Simulation summary

formula	symmetry	method	result
TlLa(SeO3)2	C2/c	r²SCAN	electron effective mass along [010] 1.2 m0; effective mass of electrons at an angle of 4° to the normal of the (100) plane 1.2 m0; electron m* at 4° relative to the c axis 2.4 m0
Rb2NaUS4	P2/m	r²SCAN+rVV10	electron effective mass along [010] 13 m0